First-principles data

Ca1 Ge2 In1 Te4 (R-3m, No. 166) | r2SCAN | modulus of elasticity in shear 22 GPa | Young modulus 56 GPa